r²SCAN gives Ba7PdAg4 in Cm a plasma frequency of 1.93 eV, an RMS Fermi velocity of 2.93 ×10⁵ m/s, a resistivity–mean free path product (ρλ) of 41.5 ×10⁻¹⁶ Ω m², a plasma frequency along the direction where it is lowest of 1.76 eV, a maximum plasma energy ħω_p of 2.15 eV and a product of resistivity and electron mean free path along the most favourable axis of 34.4 ×10⁻¹⁶ Ω m².

r2SCAN+rVV10 predicts that Bi2InBa2 in P4/mbm, No. 127 has an imaginary dielectric function ε2 (interband only) at 3 eV of 13 and an imaginary dielectric function ε2 (interband only) at 5 eV of 5.3.

r²SCAN gives V3Te4 in C2/m a wavelength of the reflectance dip of 700 nm and a reflectivity at the dip of 32 %.

r2SCAN+rVV10 gives C11H12F2O4 in C2, No. 5 an electron effective mass of 4.10 m0.

r²SCAN predicts that MnCoNi2 in P4/mmm has a mean ε2 over 800–2500 nm (interband only, no Drude term) of 22.

r2SCAN+U+rVV10 predicts that NaMnGe2Cl8 in P-1 has a Mn–Cl nearest-neighbor distance of 2.29 angstrom, a Ge–Cl nearest-neighbor distance of 2.30 angstrom and a Na–Cl nearest-neighbor distance of 2.73 angstrom.

r²SCAN predicts that Ce(TeO3)2 in P21/c has an electron density-of-states effective mass of 39 m0, an effective density of states in the conduction band at 300 K of 6.2e+21 cm⁻³, a spacing of the two lowest CBs of 0.00 eV, a valence-band hole effective mass of 5.3 m0, a density of states effective mass of holes of 5.1 m0 and a hole effective density of states (Nv) at 300 K of 2.9e+20 cm⁻³.

r²SCAN gives Zn17MgLa in R3m, No. 160 a wavelength of the reflectance dip of 720 nm and a reflectivity at the dip of 71 %.